Calculated properties

1. LaAuCd (P-62m), element: Au: r²SCAN, initial state alone mean initial-state Au 4f7/2 core-level binding energy 84.77 eV, span of 4f7/2 core-level energies over all gold sites without final-state effects 0.31 eV